First-principles data

Within r²SCAN+rVV10, NaRuH2Cl8 (C2/m) is found to have a mean spins with what they induce (Ru) of 3 μB.
Within r²SCAN+U shifted to the HSE06 gap, Sr4CoFeO8 (Cmmm) is found to have a refractive index at 589 nm (along a) of 1.68, a refractive index at 589 nm (along b) of 2.79 and a refractive index at 589 nm (along c) of 1.67.
Within DFT (r2SCAN), La5Rh2Sb (I4/mcm) is found to have an electrons per atom (filled shells, Sb 5s) of 1.5, a band centre from the Fermi level (filled shells, Sb 5s) of -9.47 eV, an electrons per atom (filled shells, Sb 5p) of 3.7 and a band centre from the Fermi level (filled shells, Sb 5p) of -2.76 eV.
Within DFT (r2SCAN), Hf2IrPd (Fm-3m) is found to have a colour CIELAB (L*) of 75, a colour CIELAB (a*) of 9, a colour CIELAB (b*) of 31 and a colour CIELAB (C*) of 33.
Within DFT (r2SCAN), YMg2Pt (Cmcm) (remark: metallic, and in good metals electrons carry most of the heat) is found to have a bulk over shear modulus of 2.26, a longitudinal sound speed of 4.27 km/s, a transverse sound speed of 2.25 km/s, a mean sound speed of 2.52 km/s, a Debye temperature of 268 K and a minimum lattice thermal conductivity of 0.63 W/(m K).
Within r²SCAN+rVV10, SrAuBi3 (Pmn21) is found to have a volume of 31.3 Å³ per atom.
Within DFT (r2SCAN), ScHf2Pd4Ge4 (Immm) is found to have a states at Fermi level with spin-orbit coupling of 0.45 per eV per atom.
Within r²SCAN+rVV10, Cs3Na3MgBr8 (R-3m) is found to have an electron mass (in the ab plane) of 0.42 m_e and an electron mass (along c) of 0.43 m_e.
Within r²SCAN+rVV10, Cs2PbI2Br2 (I4/mmm) is found to have a volume of 46.6 Å³ per atom.
Within DFT (r2SCAN), Sr7Zr(BO3)6 (R-3) is found to have a mean electron mass of 2.30 electron masses.
Sc2Mg3Cu2 (Cmmm) was studied in DFT (r2SCAN), where its states at the Fermi level equals 0.63 per eV per atom.
BaGaN (Cm) was studied in DFT (r2SCAN), where its states at the Fermi level per eV per atom of its element (Ba 5d) equals 0.38, its states at the Fermi level per eV per atom of its element (Ga 4s) equals 0.007, its states at the Fermi level per eV per atom of its element (Ga 4p) equals 0.42 and its states at the Fermi level per eV per atom of its element (N 2p) equals 0.16.
CaMgPd4Sn2 (R-3m) was studied in DFT (r2SCAN), where its mean Bader basin volume (Ca) equals 12.8 Å³, its mean Bader basin volume (Mg) equals 5.4 Å³, its mean Bader basin volume (Pd) equals 21.8 Å³ and its mean Bader basin volume (Sn) equals 20.7 Å³.
Ti4InC2Te (P-6m2) was studied in DFT (r2SCAN), where its bulk modulus equals 139 GPa.
Na4Np3TiS8 (R-3m) was studied in DFT (r2SCAN), where its nearest neighbours (Ti–S) equals 2.62 Å, its nearest neighbours (Np–S) equals 2.78 Å and its nearest neighbours (Na–S) equals 2.88 Å.
Within r²SCAN+rVV10, In7Sn2Bi3 (P2/m) is found to have a nearest neighbours (In–In) of 3.12 Å, a nearest neighbours (In–Sn) of 3.14 Å, a nearest neighbours (In–Bi) of 3.19 Å and a nearest neighbours (Bi–Bi) of 3.22 Å.